First-principles data

1. amorphous Ga-Zn oxide (Ga:Zn = 2:1), Zn atom (bonded to 4 O; 3.34 Å from the defect) at an O vacancy holding one H (charge -1; as H on metal; the missing O was bonded to 2 Ga and 1 Zn; nearest metals Ga at 1.8 Å, Ga at 1.9 Å, Ga at 3.1 Å, Ga at 3.1 Å and Zn at 3.3 Å): HSE06 on r2SCAN geometries (remark: such values missed their lab check; a learned potential made the glass; metals trap two of the electrons) C_Q (e²qQ/h) of ⁶⁷Zn 13.5 MHz
2. gas-phase ion-pair formation e⁻ + Nb(tBu)F4 → Nb(tBu)F3⁺ + F⁻ + e⁻: ωB97M-V//ωB97X-D3(BJ) (remark: not checked against measurements) minimum energy thermochemically required for the reaction at 0 K 8.95 eV
3. zircon-type ZrSiO4, substitutional aluminum on the silicon site (Al_{Si}), charge +1, spin 1, about C2 symmetry, nucleus: O with 1 Si at 1.63 Å and 2 Zr at 2.15 to 2.28 Å, 2.78 Å from the atom with the most spin, mean of 2 alike: r2SCAN on HSE06 geometries (remark: a lower, rearranged state exists) e²qQ/h for ¹⁷O -2.20 MHz, net unpaired spin inside the atomic Voronoi polyhedron 0.046 electrons
4. aqueous-phase [VO(HPO4)(H2O)4], distorted octahedral, doublet, ligand bound by 1 phosphoryl O, protonated at phosphoryl O; ligand, in any protonation state: phosphate: ωB97M-V/SMD//B3LYP-D4 with no outer waters Wiberg bond order from V to the ligand's phosphoryl O 0.56, V–oxo Wiberg bond index 2.08, smallest V–O(water) Wiberg bond index (WBI) 0.17, highest WBI among the V–H2O bonds 0.37
5. the reaction Ni(EtCp)2* + H* → Ni(EtCp)* + EtCpH* on Ni/Si-terminated NiSi(111) precovered with 2.6 H per nm², 1.54 nm² cell, EtCpH: 1-ethylcyclopentadiene: harmonic transition-state theory on rev-vdW-DF2 (remark: this method missed its lab check on clean surfaces' barriers; the layer rearranges into a higher form than its reference, and a lower one may exist; the barrier may be too low, as DFT didn't follow the whole path; DFT didn't follow the whole path; the saddle is mainly another motion than the bond's breaking; may be too fast, as any rise to the separated fragments isn't counted) log10 k_fwd (s⁻¹ per site, unit coverages) at 200 °C 0.6, log10 k_fwd (s⁻¹ per site, unit coverages) at 300 °C 2.8, log10 k_fwd (s⁻¹ per site, unit coverages) at 400 °C 4.4
6. pristine (0001) facet of Ti, ordered monolayer of the carboxylic acid C13H26O2 (R-COOH → RCOO* + ½ H2, R = dodecyl), 4.49 molecules per nm², 1 per cell: r2SCAN+rVV10 on rev-vdW-DF2 geometries (remark: this kind of calculation missed its lab check; r2SCAN+rVV10's magnetism here may be an artefact; such changes were mostly too negative; a carboxylate has bent over, and binds through its carbon too; without spin, though the layer may be magnetic) ΔWF upon coating -1.70 eV
7. OH-terminated amorphous SiO2 (4.1 OH nm⁻²), band of the symmetric C-H stretch of CH2 bonded to C and N (one mode per cell) at the reacting site after the step (O)2Hf(NEtMe)2* + H2O → (O)2Hf(NEtMe)(OH)* + HNEtMe (earlier: Hf(NEtMe)4 binds at O-H and loses NEtMe as HNEtMe, then the grafted group loses NEtMe as HNEtMe to another O-H), 1.5 nm² cell: rev-vdW-DF2 (remark: not checked against measurements; one small patch, and a learned potential made the glass; the product may have lower forms) surface-normal component of the infrared intensity per cell 11 km/mol
8. w-aluminum nitride, complex of substitutional calcium on the aluminum site and a nitrogen vacancy (Ca_{Al}–V_{N}), charge 0, atom: Ca with 4 N at 2.20 to 2.89 Å, part of the defect: PBEsol ΔSCF on r2SCAN geometries (remark: such values missed their lab check, which had only other elements) Ca 2p binding energy minus that of calcium substituting for aluminum in charge state -1 0.97 eV